First-principles data

- gas-phase reaction Co(CO)3(NO) → Co(CO)3 + NO: ωB97M-V//PBE0-D3(BJ) (remark: not checked against measurements; the functionals disagree widely; spin-contaminated) bond dissociation enthalpy, ΔH_298 151.4 kJ/mol, ΔG_rxn at 298 K and 1 bar 100 kJ/mol, ΔG_rxn at 500 K and 1 bar 65 kJ/mol, ΔG_rxn at 700 K and 1 bar 29 kJ/mol